Computed values

tetragonal W2Si (space group #140)
functional: r²SCAN
formation enthalpy: -0.14 eV/atom

BeZnSi2P4 (space group I-4), (100) surface
functional: r2SCAN+rVV10
E_surf: 1.28 J/m²

Na2LiAlH6 (space group Fm-3m)
functional: HSE
calculated band gap: 3.79 eV

CdPo (space group F-43m)
functional: r2SCAN+rVV10
formation enthalpy: -0.30 eV/atom